Calculated properties

[G0W0@r²SCAN (with r²SCAN's spin-orbit coupling added)] LaBiO₄ in Cmc2₁: theoretical G0W0+SOC direct band gap = 2.69 eV, theoretical difference between the direct and fundamental band gaps (G0W0+SOC) = 0.04 eV
[G0W0@r²SCAN (with r²SCAN's spin-orbit coupling added)] SrAl₂GeO₆ in P2₁/c: theoretical G0W0+SOC direct band gap = 6.83 eV, theoretical difference between the direct and fundamental band gaps (G0W0+SOC) = 0.00 eV
[G0W0@r²SCAN (with r²SCAN's spin-orbit coupling added)] MgAl2SiAs4 in Pmn21: theoretical G0W0+SOC direct band gap = 2.65 eV, theoretical difference between the direct and fundamental band gaps (G0W0+SOC) = 0.27 eV
[G0W0@r²SCAN (with r²SCAN's spin-orbit coupling added)] Sr₃SnSe₂S₂ in Cm: theoretical G0W0+SOC direct band gap = 1.44 eV, theoretical difference between the direct and fundamental band gaps (G0W0+SOC) = 0.00 eV
[G0W0@r²SCAN (with r²SCAN's spin-orbit coupling added)] NaSbSe2 in C2/c: theoretical G0W0+SOC direct band gap = 1.41 eV, theoretical difference between the direct and fundamental band gaps (G0W0+SOC) = 0.04 eV
[G0W0@r²SCAN (with r²SCAN's spin-orbit coupling added)] chalcopyrite zinc germanium arsenide: theoretical G0W0+SOC direct band gap = 1.05 eV, theoretical difference between the direct and fundamental band gaps (G0W0+SOC) = 0.00 eV
[G0W0@r²SCAN (with r²SCAN's spin-orbit coupling added)] ScGaRh₂O₆ in R3: theoretical G0W0+SOC direct band gap = 3.03 eV, theoretical difference between the direct and fundamental band gaps (G0W0+SOC) = 0.02 eV
[G0W0@r²SCAN (with r²SCAN's spin-orbit coupling added)] Na₄CaBi₂ in I4̄2d: theoretical G0W0+SOC direct band gap = 1.03 eV, theoretical difference between the direct and fundamental band gaps (G0W0+SOC) = 0.00 eV
[G0W0@r²SCAN (with r²SCAN's spin-orbit coupling added)] MgZnO₂ in P4/nmm: theoretical G0W0+SOC direct band gap = 5.60 eV, theoretical difference between the direct and fundamental band gaps (G0W0+SOC) = 1.14 eV
[G0W0@r²SCAN (with r²SCAN's spin-orbit coupling added)] Hf(TeO₃)₂ in P2₁/c: theoretical G0W0+SOC direct band gap = 5.21 eV, theoretical difference between the direct and fundamental band gaps (G0W0+SOC) = 0.00 eV
[G0W0@r²SCAN (with r²SCAN's spin-orbit coupling added)] Ca₃MgGe₂Te₂O₁₄ in C2/m: theoretical G0W0+SOC direct band gap = 4.96 eV, theoretical difference between the direct and fundamental band gaps (G0W0+SOC) = 0.30 eV
[G0W0@r²SCAN (with r²SCAN's spin-orbit coupling added)] MgZn₄Te₅ in P3m1: theoretical G0W0+SOC direct band gap = 2.36 eV, theoretical difference between the direct and fundamental band gaps (G0W0+SOC) = 0.00 eV
[G0W0@r²SCAN (with r²SCAN's spin-orbit coupling added)] Al(SeO4)F in C2/c: theoretical G0W0+SOC direct band gap = 7.71 eV, theoretical difference between the direct and fundamental band gaps (G0W0+SOC) = 0.00 eV
[G0W0@r²SCAN (with r²SCAN's spin-orbit coupling added)] Ni2In-type cesium platinide: theoretical G0W0+SOC direct band gap = 1.57 eV, theoretical difference between the direct and fundamental band gaps (G0W0+SOC) = 0.34 eV
[G0W0@r²SCAN (with r²SCAN's spin-orbit coupling added)] PtSiS in P2₁3: theoretical G0W0+SOC direct band gap = 2.15 eV, theoretical difference between the direct and fundamental band gaps (G0W0+SOC) = 0.21 eV
[G0W0@r²SCAN (with r²SCAN's spin-orbit coupling added)] Na₂GeS₃ in P2₁/c: theoretical G0W0+SOC direct band gap = 4.46 eV, theoretical difference between the direct and fundamental band gaps (G0W0+SOC) = 0.00 eV
[G0W0@r²SCAN (with r²SCAN's spin-orbit coupling added)] Sr₈Be₂GeSi₅B₄O₂₈ in P4̄: theoretical G0W0+SOC direct band gap = 7.90 eV, theoretical difference between the direct and fundamental band gaps (G0W0+SOC) = 0.11 eV
[G0W0@r²SCAN (with r²SCAN's spin-orbit coupling added)] Tl₆Ti₂O₇ in C2/m: theoretical G0W0+SOC direct band gap = 2.34 eV, theoretical difference between the direct and fundamental band gaps (G0W0+SOC) = 0.06 eV
[G0W0@r²SCAN (with r²SCAN's spin-orbit coupling added)] CdSn₂O₅ in C2/c: theoretical G0W0+SOC direct band gap = 2.97 eV, theoretical difference between the direct and fundamental band gaps (G0W0+SOC) = 0.24 eV
[G0W0@r²SCAN (with r²SCAN's spin-orbit coupling added)] Cs₂Sr₂SbAsO₆ in P3̄: theoretical G0W0+SOC direct band gap = 5.49 eV, theoretical difference between the direct and fundamental band gaps (G0W0+SOC) = 0.19 eV
[G0W0@r²SCAN (with r²SCAN's spin-orbit coupling added)] SrIn₂AsP in Pnma: theoretical G0W0+SOC direct band gap = 0.69 eV, theoretical difference between the direct and fundamental band gaps (G0W0+SOC) = 0.00 eV
[G0W0@r²SCAN] aluminum metaborate in P6₃/m: theoretical G0W0+SOC direct band gap = 9.89 eV, theoretical difference between the direct and fundamental band gaps (G0W0+SOC) = 0.00 eV
[G0W0@r²SCAN (with r²SCAN's spin-orbit coupling added)] HgGe₃Si₄As₂ in C2: theoretical G0W0+SOC direct band gap = 1.42 eV, theoretical difference between the direct and fundamental band gaps (G0W0+SOC) = 0.23 eV
[G0W0@r²SCAN (with r²SCAN's spin-orbit coupling added)] chalcopyrite cadmium germanium phosphide: theoretical G0W0+SOC direct band gap = 1.65 eV, theoretical difference between the direct and fundamental band gaps (G0W0+SOC) = 0.00 eV